DFT results

Q: What does MACE-MPA-0+D3(BJ) (machine-learned potential) give for Sc2Se2Te in R3m (-1.5% biaxial strain in the (0001) plane)?
A: The volume per atom is 23.7 Å^3/atom.

Q: What does DFT (r2SCAN) give for SiGe5N8 in Pm (-3% biaxial strain in the (001) plane)?
A: The volume per atom is 11.6 Å^3/atom.

Q: What does DFT (LDA) give for Sn3C2Si in P3m1?
A: The volume per atom is 17.9 Å^3/atom.

Q: What does PET-OMat-S (machine-learned potential) give for TaWSi2C4 in P3m1 (-2.4% biaxial strain in the (0001) plane)?
A: The volume per atom is 11.7 Å^3/atom.